Calculated properties

[RPBE//rev-vdW-DF2] CH3CH(CH3)OH* → CH3C(CH3)OH* + H* on ethylbenzene-precovered Ru(0001) (1.3 molecules/nm²), 1.59 nm² cell, PhEt: ethylbenzene (remark: any barrier to entering the layer is left out): apparent activation energy relative to the gas-phase reactant = 1.30 eV
[optB88-vdW//rev-vdW-DF2] N2H4(ad) → 2 NH2(ad) on Mo(321) (N(CH3)2 precoverage: 3.6 nm⁻²), lateral cell area: 1.11 nm² (remark: the same calculation in rev-vdW-DF2 missed its lab check on clean surfaces' barriers; any barrier to entering the layer is left out): apparent activation energy relative to the gas-phase reactant = -0.82 eV
[r2SCAN+rVV10//rev-vdW-DF2] the reaction MoCl5* → MoCl4* + Cl* on Si-terminated tetragonal MoSi2(112) precovered with 4.8 Cl per nm², 1.24 nm² cell (remark: the same calculation in rev-vdW-DF2 missed its lab check on clean surfaces' barriers; the surface itself rearranges; the layer rearranges into a higher form than its reference, and a lower one may exist): apparent activation energy relative to the gas-phase reactant = -1.02 eV, transition-state energy relative to that on the clean surface, both referenced to the gas phase = 2.77 eV
[r2SCAN+rVV10//rev-vdW-DF2] the reaction HCOOH* → HCOO* + H* on Rh(111) precovered with 9.9 F per nm², 1.01 nm² cell (remark: the same calculation in rev-vdW-DF2 missed its lab check on clean surfaces' barriers; the barrier may be too high, as the path starts above the reactants' lowest state; any barrier to entering the layer is left out; the slab's lower magnetic state isn't used): apparent activation energy relative to the gas-phase reactant = -0.24 eV
[RPBE//rev-vdW-DF2] TiCl4(ads) → TiCl3(ads) + Cl(ads) on Al-terminated Al3Ti(110), CH3-precovered at 7.1 nm⁻², lateral cell area: 1.4 nm² (remark: the layer has a lower arrangement that the search missed; the surface itself rearranges; the layer rearranges into a higher form than its reference, and a lower one may exist; the search may have missed a lower arrangement of the layer; the layer is metastable; getting through the layer probably has a higher barrier; only an estimate, as no saddle converged): apparent activation energy relative to the gas-phase reactant = 2.62 eV
[r2SCAN+rVV10//rev-vdW-DF2] the reaction Ru(dmbd)(CO)3* → Ru(CH3C(CH2)C(CH2)CH2)(CO)3* + H* on Al-terminated RuAl(100) precovered with 1.2 dmbd per nm², 1.61 nm² cell, dmbd: 2,3-dimethylbutadiene (remark: the same calculation in rev-vdW-DF2 missed its lab check on clean surfaces' barriers; the barrier may be far too high, as the path may not begin at the reactant's lowest pose; any barrier to entering the layer is left out): apparent activation energy relative to the gas-phase reactant = 0.38 eV
[rev-vdW-DF2] reaction Ti(N(CH3)2)2Cl2* → Ti(CH3NCH2)(N(CH3)2)Cl2* + H* on Si-terminated C54-TiSi2(111) precovered with 7.3 CH3 per nm², lateral cell area: 1.36 nm² (remark: this method missed its lab check on clean surfaces' barriers; the layer has a lower arrangement that the search missed; the surface itself rearranges; counts from the reactant's rearranged layer; may include a further rebuilding of the surface): apparent activation energy relative to the gas-phase reactant = 1.11 eV
[optB88-vdW//rev-vdW-DF2] the reaction Ir(EtCp)(chd)* → Ir(cyclo[C(CHCH3)CHCHCHCH])(chd)* + H* on Ir(211) precovered with 1.6 (EtCp) per nm², 1.82 nm² cell, chd: 1,3-cyclohexadiene (remark: the same calculation in rev-vdW-DF2 missed its lab check on clean surfaces' barriers): apparent activation energy relative to the gas-phase reactant = -1.97 eV
[RPBE//rev-vdW-DF2] reaction Ni(iPr-dad)2* → Ni(iPr-dad)* + iPr-dad* on Al/Ni-terminated NiAl(110) precovered with 1.8 CH3CH(CH2)CH3 per nm², 1.64 nm² cell, iPr-dad: 1,4-diisopropyl-1,4-diazabutadiene (remark: any barrier to entering the layer is left out; DFT didn't follow the whole path): apparent activation energy relative to the gas-phase reactant = 3.49 eV